DFT results

Within hybrid DFT (HSE06), NaClF2 [R-3m, rhombohedral] is found to have a theoretical smallest direct gap of 4.285 eV.

Li2RbPS4 [I-42m, tetragonal] was studied in DD-RSH-CAM, where its theoretical smallest direct gap equals 4.657 eV.

Within r2SCAN+SOC, indium bismuth tantalum oxide (InBiTa2O8) [P-1, triclinic] (-1.6% biaxial strain in the (001) plane) is found to have a theoretical smallest direct gap of 3.555 eV.

scandium indium nitride (ScInN2) [P2/m, monoclinic] was studied in DFT (r2SCAN), where its theoretical smallest direct gap equals 2.033 eV.